AuLa₂Ge₃ (C2/m)
functional: r2SCAN meta-GGA
atomic volume: 23.9 Å3/atom

C18H20N2O4S2 (P-1)
functional: r2SCAN+rVV10
elastic modulus c11: 22.5 GPa
elastic modulus c12: 15.5 GPa
elastic modulus c13: 9.3 GPa
elastic modulus c22: 45.9 GPa
elastic modulus c23: 17.7 GPa
elastic modulus c33: 20.0 GPa

CdBe₂Zr₂ (Cmmm)
functional: r2SCAN meta-GGA
mean Zr Bader volume: 16.6 Å^3
mean Be Bader volume: 9.4 Å^3
mean Cd Bader volume: 26.9 Å^3

Li3CmAs2 (P-3m1)
functional: r2SCAN meta-GGA
interband contribution to ε2 at 3 eV: 9.7
interband contribution to ε2 at 5 eV: 9.9

SnMn₄Se₈ (R3̄m)
functional: r2SCAN meta-GGA
d ln M/d ln V: 0.34
modulus of hydrostatic compression: 32.2 GPa

Sn₄AlAu₃Sr₂ (P4̄m2)
functional: r2SCAN meta-GGA
plasma energy: 4.41 eV
RMS Fermi velocity: 8.70 ×10⁵ m/s
resistivity–mean free path product (ρλ): 23.3 ×10⁻¹⁶ Ω m²
ωp,min: 2.07 eV
maximum plasma frequency: 5.20 eV
figure of merit ρλ along the optimal transport axis: 17.1 ×10⁻¹⁶ Ω m²

InZr₆Sb₂ (P6̄2m)
functional: r2SCAN meta-GGA
mean net atomic charge of Zr from Bader analysis: 0.94 e
mean net atomic charge of In from Bader analysis: -1.89 e
mean net atomic charge of Sb from Bader analysis: -1.89 e

Mg₂ScY (Fm3̄m)
functional: r2SCAN meta-GGA
L* value: 77
a* coordinate in CIELAB color space: 5
b*: -6
CIELAB chroma C*: 7

ScFeRu2C (P4/mmm)
functional: r2SCAN meta-GGA
real permittivity ε′ at 633 nm: 11
imaginary part of the dielectric function at 633 nm: 22

ZnIrLa₄ (F4̄3m)
functional: r2SCAN meta-GGA
n(Zn 3d) per atom summed over filled states: 10
occupied Zn 3d band center relative to the Fermi level: -6.90 eV

CePtAl4Ge2 (R-3m)
functional: r2SCAN meta-GGA
Fermi-level density of states g(EF) in the presence of SOC: 0.29 per eV per atom

TaRuCu2 (I4/mmm)
functional: r2SCAN meta-GGA
L* value: 80
a* coordinate in CIELAB color space: -2
b*: -3
CIELAB chroma C*: 3

AlMoNbTi (P4mm)
functional: r2SCAN meta-GGA
E_form: -0.31 eV atom⁻¹

Fr2Cu3SnF12 (R-3m)
functional: HSE06 hybrid DFT
size of the largest magnetic moment inside any copper atomic sphere: 0.82 μB

Nb₅ScC₆ (C2/m)
functional: r2SCAN meta-GGA
interband contribution to ε2 at 0.5 eV: 76
interband contribution to ε2 at 0.75 eV: 38
interband contribution to ε2 at 1 eV: 18
interband contribution to ε2 at 1.25 eV: 12
interband contribution to ε2 at 1.5 eV: 10
interband contribution to ε2 at 2 eV: 8.5

Al₃Zr₁₂Sc (P4/mmm)
functional: r2SCAN meta-GGA
mean Sc Bader volume: 13.3 Å^3
mean Zr Bader volume: 21.5 Å^3
mean Al Bader volume: 24.8 Å^3

Sc₂YAs₃ (Immm)
functional: r2SCAN meta-GGA
mean net atomic charge of Y from Bader analysis: 1.80 e
mean net atomic charge of Sc from Bader analysis: 1.69 e
mean net atomic charge of As from Bader analysis: -1.73 e

MgTi2W (P4/mmm)
functional: r2SCAN meta-GGA
ρλ along the worst axis: 20.0 ×10⁻¹⁶ Ω m²

EuRbS₂ (R3̄m)
functional: r2SCAN+rVV10
unscreened Drude plasma energy: 1.22 eV
minimum Drude plasma frequency over polarization directions: 0.33 eV
lowest plasmon energy: 9.44 eV
solar absorptance at zero transmittance: 85 %
daylight transmission at 10 nm thickness: 86 %
width of the hyperbolic frequency range: 0.15 eV

ZnTaNbO6 (P-31c)
functional: r2SCAN meta-GGA
zinc electric field gradient (Vzz): 0.72 ×10²¹ V/m²
η of the EFG at Zn: 0.00
abs(CQ) for Zn: 2.12 MHz
Zn NQR frequency ν_NQR (highest line): 0.637 MHz
tantalum electric field gradient (Vzz): 14.6 ×10²¹ V/m²
η of the EFG at Ta: 0.00

Ni3Rh3Ga (R-3)
functional: r2SCAN meta-GGA
partial DOS of Ni 3d states at EF per eV and Ni atom: 1.03
partial DOS of Rh 4d states at EF per eV and Rh atom: 1.01
partial DOS of Ga 4s states at EF per eV and Ga atom: 0.053
partial DOS of Ga 4p states at EF per eV and Ga atom: 0.19

Al₄AgBa₃ (Pmmn)
functional: r2SCAN meta-GGA
R at λ = 450 nm: 49 %
R at λ = 550 nm: 49 %
R at λ = 633 nm: 51 %
R at λ = 650 nm: 52 %

V₄NbTa₃O₂₀ (Pm)
functional: r2SCAN meta-GGA
dNN(V–O): 1.68 angstrom
dNN(Nb–O): 1.89 angstrom
dNN(Ta–O): 1.90 angstrom

NbRb₂Br₆ (I4/mmm)
functional: r2SCAN+rVV10
n(Rb 4p) per atom summed over filled states: 6.0
mean energy of the filled rubidium 4p states measured from the valence band edge: -10.90 eV
n(Nb 4d) per atom summed over filled states: 3.7
n(Br 4p) per atom summed over filled states: 5.4
mean energy of the filled bromine 4p states measured from the valence band edge: -3.08 eV